[r2SCAN on HSE06 geometries] monoclinic zirconium dioxide (space group P2₁/c, monoclinic), Zr-site Ca adjacent to O-site Cl, q = 0, S = 1/2, 3-fold coordinated O site with a mean Zr–O distance of 2.09 Å, approximate C1 symmetry (remark: this charge is never the stable one): integrated spin density summed over all Ca sites = 0.00 electrons, integrated spin density summed over all Cl sites = 0.14 electrons, integrated spin density summed over all O sites = 0.88 electrons, integrated spin density summed over all Zr sites = -0.02 electrons